{"compound": "hydroxylated α-cristobalite SiO2(101) with 4.9 single silanols per nm²", "system": "reaction O-AlMe(OiPr)* + OH → O-Al(OH)(OiPr)* + Me (ligand's substitution by a radical; following O-H* + AlMe2(OiPr) → O-AlMe(OiPr)* + CH4; the grafted Al is bonded to one O and one OH of the surface), 1.63 nm² cell", "method": "r2SCAN+rVV10", "remark": "not checked against measurements; a barrierless path may exist; an electron probably moves on adsorption; the saddle may be that of another motion; the surface has already gained unpaired spins", "Ea from the adsorbed state [eV]": 0.37}